crystal	symmetry	method	remark	result	measured
Hf$_4$VO$_8$	#59	DFT-r2SCAN	-	formation energy -3.35 eV/atom	-
B$_2$O$_3$	#145	r²SCANh	-	calculated band gap 10.34 eV	B2O3 (phase not stated): band gap 9.0 eV
FeZn	P4/mmm	DFT-r2SCAN	-	largest atomic moment 2.73 μB; magnetisation 1.17 T; size of the spin polarisation at Fermi level 38 %; lead of parallel spins over the best other order 49 meV per magnetic atom	-
HoMnPS	P3m1	r²SCAN+rVV10	4f moments left out	net magnetic moment 0.00 μB/atom	-
TiCu4As2P2	P-3m1	r²SCAN+rVV10	-	volume 15.4 Å³/atom	-
LiMnGe	#216	DFT-r2SCAN	-	largest atomic moment 4.05 μB; magnetisation 0.87 T; size of the spin polarisation at Fermi level 100 %; lead of parallel spins over the best other order 185.1 meV per magnetic atom	-
NaBa$_4$YIr$_2$O$_{12}$	#166	DFT-HSE06	-	calculated band gap 1.77 eV	-
Cu$_5$InSe$_4$	#194	r²SCAN+rVV10	-	density 6.39 g/cm³; energy above competing phases 104 meV/atom; cohesive energy 3.61 eV/atom; states at Fermi level 0.13 per eV per atom	-